Computed values

* amorphous phase of InGaZnO4 (3 K/ps quench), O atom (bonded to 2 In and 2 Zn; 3.09 Å from the defect) at an O vacancy holding one H (charge -1; as H on metal; the missing O was bonded to 2 In and 1 Ga; nearest metals Ga at 1.5 Å, In at 1.8 Å, In at 2.3 Å, Zn at 3.1 Å and Zn at 3.2 Å): r2SCAN (remark: such values missed their lab check; a learned potential made the glass; it may ionize in a larger cell; metals trap two of the electrons, and in HSE06 such forms are almost never as stable as charge +1) oxygen-17 quadrupolar coupling C_Q 2.44 MHz, EFG asymmetry parameter η 0.21
* amorphous In-Ga-O with In:Ga = 1:2, O atom (bonded to 1 In and 2 Ga; 3.34 Å from the defect) at an O vacancy (charge 0; the missing O was bonded to 2 In and 2 Ga; nearest metals Ga at 1.8 Å, In at 1.8 Å, Ga at 2.2 Å, In at 2.8 Å and Ga at 3.5 Å): LAK on r²SCAN geometries (remark: such values missed their lab check; a learned potential made the glass; includes a lasting rearrangement of the glass) oxygen-17 quadrupolar coupling C_Q 4.52 MHz
* amorphous indium gallium zinc oxide with an atomic ratio of In:Ga:Zn = 2:2:1, O atom (bonded to 2 In, 1 Ga and 1 Zn; 3.18 Å from the defect) at interstitial H (charge +1; as a hydroxyl; nearest metals In at 2.3 Å, Ga at 2.6 Å, In at 2.6 Å, In at 2.7 Å and Ga at 2.9 Å): LAK on r²SCAN geometries (remark: such values missed their lab check; a learned potential made the glass) oxygen-17 quadrupolar coupling C_Q 2.22 MHz
* amorphous indium gallium zinc oxide with an atomic ratio of In:Ga:Zn = 10:1:1, O atom (bonded to 4 In; 3.25 Å from the defect) at an O vacancy holding two H (charge 0; as two H on metals; the missing O was bonded to 2 In, 1 Ga and 1 Zn; nearest metals Ga at 2.2 Å, Zn at 2.2 Å, In at 2.2 Å, In at 2.3 Å and In at 3.6 Å): r2SCAN (remark: such values missed their lab check; a learned potential made the glass) oxygen-17 quadrupolar coupling C_Q -3.25 MHz, EFG asymmetry parameter η 0.30
* amorphous Ga2O3, O atom (of a hydroxyl; neighbours Ga at 1.89 Å (which has 4 O), Ga at 1.95 Å (5 O); H at 0.974 Å; 0.97 Å from the defect) at interstitial H (charge -1; as a hydroxyl; nearest metals Ga at 2.5 Å, Ga at 2.5 Å, Ga at 2.6 Å, Ga at 2.7 Å and Ga at 2.7 Å): r2SCAN (remark: such values missed their lab check; a learned potential made the glass; metals trap two of the electrons, and in HSE06 such forms are almost never as stable as charge +1; includes a lasting rearrangement of the glass) oxygen-17 quadrupolar coupling C_Q 7.41 MHz, EFG asymmetry parameter η 0.78
* amorphous indium gallium zinc oxide with an atomic ratio of In:Ga:Zn = 2:1:1, O atom (bonded to 3 In and 1 Zn; 3.26 Å from the defect) at an O vacancy (charge 0; the missing O was bonded to 3 In and 1 Zn; nearest metals Zn at 1.7 Å, In at 2.1 Å, In at 2.1 Å, In at 2.6 Å and In at 3.5 Å): r2SCAN (remark: such values missed their lab check; a learned potential made the glass) oxygen-17 quadrupolar coupling C_Q -3.32 MHz, EFG asymmetry parameter η 0.71
* amorphous indium gallium zinc oxide with an atomic ratio of In:Ga:Zn = 5:1:6, O atom (bonded to 3 In and 1 Zn; 3.84 Å from the defect) at an O vacancy holding one H (charge -1; as H on metal; the missing O was bonded to 1 In, 1 Ga and 2 Zn; nearest metals Zn at 1.9 Å, Ga at 1.9 Å, In at 2.2 Å, Zn at 2.3 Å and Zn at 3.4 Å): HSE06 on r²SCAN geometries (remark: such values missed their lab check; a learned potential made the glass; it may ionize in a larger cell; metals trap two of the electrons, and in HSE06 such forms are almost never as stable as charge +1) oxygen-17 quadrupolar coupling C_Q -3.71 MHz
* amorphous In-Ga-O with In:Ga = 1:5, O atom (bonded to 2 In and 2 Ga; 2.96 Å from the defect) at an O vacancy (charge 0; the missing O was bonded to 2 In and 2 Ga; nearest metals In at 2.0 Å, In at 2.0 Å, Ga at 2.1 Å, Ga at 2.5 Å and Ga at 3.1 Å): LAK on r²SCAN geometries (remark: such values missed their lab check; a learned potential made the glass) oxygen-17 quadrupolar coupling C_Q 3.51 MHz
* amorphous In-Ga-Zn oxide (In:Ga:Zn = 1:1:2), O atom (bonded to 1 Ga and 3 Zn at 1.87 to 2.13 Å), defect-free, quenched sample 5: r²SCAN with semicore states (remark: such values missed their lab check; a learned potential made the glass) oxygen-17 quadrupolar coupling C_Q 3.51 MHz
* amorphous indium gallium zinc oxide with an atomic ratio of In:Ga:Zn = 3:1:2, O atom (bonded to 2 In and 2 Zn at 1.98 to 2.43 Å), defect-free, melt-quenched sample 6: HSE06 on r²SCAN geometries (remark: such values missed their lab check; a learned potential made the glass) oxygen-17 quadrupolar coupling C_Q 3.90 MHz
* amorphous indium gallium zinc oxide with an atomic ratio of In:Ga:Zn = 1:3:6, O atom (bonded to 2 Ga and 2 Zn; 2.99 Å from the defect) at an O vacancy (charge 0; the missing O was bonded to 1 In, 2 Ga and 1 Zn; nearest metals Ga at 1.7 Å, Ga at 1.7 Å, Zn at 1.8 Å, In at 2.7 Å and Ga at 3.2 Å): LAK on r²SCAN geometries (remark: such values missed their lab check; a learned potential made the glass; the sign means little, as η is near 1) oxygen-17 quadrupolar coupling C_Q 2.78 MHz
* amorphous indium gallium zinc oxide with an atomic ratio of In:Ga:Zn = 2:3:1, O atom (bonded to 3 In and 1 Ga; 1.94 Å from the defect) at interstitial H (charge -1; as a hydroxyl; nearest metals Ga at 2.3 Å, Ga at 2.4 Å, Ga at 2.5 Å, In at 2.5 Å and In at 2.8 Å): HSE06 on r²SCAN geometries (remark: such values missed their lab check; a learned potential made the glass; it may ionize in a larger cell; metals trap two of the electrons, and in HSE06 such forms are almost never as stable as charge +1) oxygen-17 quadrupolar coupling C_Q -3.12 MHz
* amorphous In-Zn-O with In:Zn = 1:2, O atom (bonded to 2 In and 2 Zn; 3.26 Å from the defect) at interstitial H (charge +1; as a hydroxyl; nearest metals Zn at 2.3 Å, In at 2.6 Å, In at 2.8 Å, In at 2.9 Å and Zn at 3.2 Å): r2SCAN (remark: such values missed their lab check; a learned potential made the glass; the sign means little, as η is near 1) oxygen-17 quadrupolar coupling C_Q -1.75 MHz, EFG asymmetry parameter η 0.94
* amorphous In-Ga-O with In:Ga = 3:1, O atom (bonded to 2 In and 1 Ga at 1.84 to 2.10 Å), defect-free, melt-quenched sample 2: r2SCAN (remark: such values missed their lab check; a learned potential made the glass) oxygen-17 quadrupolar coupling C_Q 5.27 MHz, EFG asymmetry parameter η 0.51
* amorphous In-Zn oxide (In:Zn = 5:1), O atom (bonded to 4 In; 2.95 Å from the defect) at interstitial H (charge +1; as a hydroxyl; nearest metals In at 2.6 Å, In at 2.7 Å, In at 2.9 Å, In at 3.0 Å and In at 3.2 Å): LAK on r²SCAN geometries (remark: such values missed their lab check; a learned potential made the glass) oxygen-17 quadrupolar coupling C_Q 2.73 MHz
* amorphous indium gallium zinc oxide with an atomic ratio of In:Ga:Zn = 1:1:4, O atom (bonded to 1 In and 3 Zn; 2.83 Å from the defect) at an O vacancy holding two H (charge 0; as two H on metals; the missing O was bonded to 1 In and 3 Zn; nearest metals Zn at 1.9 Å, Zn at 2.1 Å, Zn at 2.3 Å, In at 2.6 Å and Zn at 3.1 Å): LAK on r²SCAN geometries (remark: such values missed their lab check; a learned potential made the glass) oxygen-17 quadrupolar coupling C_Q 2.97 MHz